## Cu6 Ga1 Sn1 (No. 25)
r2SCAN results
volume: 13.1 Å³ per atom

## RbGdHgTe3 (Cmcm)
r2SCAN+rVV10 results
volume: 35.2 Å³ per atom